Simulation summary

Q: What does r2SCAN, harmonic give for Zn₅Ir [P3m1, No. 156] (element: Zn)?
A: The lowest optical phonon at Γ (negative if imaginary) by r2SCAN is 34 cm⁻¹, the highest phonon at Γ without the LO shift by r2SCAN is 243 cm⁻¹, the lowest phonon among the waves that double the cell (negative if imaginary) by r2SCAN is 27 cm⁻¹, the most imaginary phonon (negative, or 0 if there is none) by r2SCAN is 0 cm⁻¹, the top of the phonon spectrum by r2SCAN is 246 cm⁻¹ and the mean phonon frequency by r2SCAN is 136 cm⁻¹.

Task: estimate the r2SCAN+rVV10 result for SnGe₂I₆ [R3̄, No. 148].
Answer: volume 37 Å³ per atom

Task: estimate the r2SCAN+U result for Ni4TaNb3Sb4O24 [P2].
Answer: lead of parallel spins over the best other order -5 meV per magnetic atom

Task: estimate the time-dependent r2SCAN result for IrInSr₂O₆ [C2/m, No. 12].
Answer: main peak of electron energy loss by TDDFT 31.7 eV

Q: What does r2SCAN give for the (112) face of W₂TaSi₆ [I4/mmm, No. 139]?
A: The surface energy is 2.5 J/m².

Task: estimate the Boltzmann equation in r2SCAN, with Ga's mass set to 31 result for GaP₃N₆ [Fdd2, No. 43] (temperature: 300, mass of: Ga, mass: 31.0).
Answer: mean lattice thermal conductivity at 300 K by the Boltzmann equation in r2SCAN, with one element's mass changed 27.36 W/(m K), lattice thermal conductivity in its best direction at 300 K by the Boltzmann equation in r2SCAN, with one element's mass changed 35.40 W/(m K), lattice thermal conductivity in its worst direction at 300 K by the Boltzmann equation in r2SCAN, with one element's mass changed 20.18 W/(m K), ratio of the best direction's lattice thermal conductivity to the worst's at 300 K by the Boltzmann equation in r2SCAN, with one element's mass changed 1.75, mean lattice thermal conductivity with one isotope of each element at 300 K by the Boltzmann equation in r2SCAN, with one element's mass changed 27.48 W/(m K) and mean width of the phonons, as a share of their frequency, at 300 K by the Boltzmann equation in r2SCAN, with one element's mass changed 0.59 %

Q: What does r2SCAN give for In2UN4 [Fd-3m]?
A: The formation energy is -0.3 eV per atom.

Task: estimate the HSE06 result for Ce3Be3Al2O12 [Ia-3d].
Answer: calculated band gap 3.3 eV

Task: estimate the r2SCAN result for In₃Ru [P4₂/mnm, No. 136].
Answer: bulk modulus 94 GPa

Q: What does HSE06 give for Nb₃HfO₆ [R3̄, No. 148]?
A: The volume is 14 Å³ per atom.

Q: What does r2SCAN give for ScZrN [P-6m2]?
A: The bulk modulus is 124 GPa.

Q: What does AMSET without the carriers' screening of phonons (r2SCAN's bands fitted to HSE06's, with spin-orbit coupling) give for UBiCsO₆ [Imma, No. 74] (temperature: 900, bands: hse06, carriers: electrons, doping: 19)?
A: The Seebeck coefficient with 10¹⁹ electrons per cm³ at 900 K by AMSET is -466 μV/K, the peak power factor with electrons at 900 K by AMSET is 1.4 μW/(cm K²), the peak power factor with electrons at 900 K by AMSET along the best axis is 3.6 μW/(cm K²), the ratio of the best axis's peak power factor with electrons at 900 K by AMSET to the worst axis's at that doping is 21.9 and the peak figure of merit with electrons at 900 K for an assumed lattice is 0.12.